Calculated properties

| Formula | Space group | Method | Density of states N(E) averaged over approximately EF ± 0.4 eV [states/eV per atom] |
|---|---|---|---|
| LaYSbBi | R3m, No. 160 | DFT (LDA) | 0.198 |